Simulation summary

We ran r2SCAN+rVV10 on a slab model of the tetragonal HfO<sub>2</sub> (001) surface (P42/nmc, free-standing, 6 cation layers) (indexed with a = 3.6 Å, b = 3.6 Å, c = 5.2 Å, 1 × (O → NH) per 25 Å² on each surface) (remark: not checked against measurements; it may have no barrier to the lower form; sensitive to the arrangement of H; only metastable) and found that its magnitude of the difference between its faces' vacuum levels is 0.00 eV and its change in ionisation energy from the bare film (from the bulk band edge, mean of both faces) is -1.02 eV.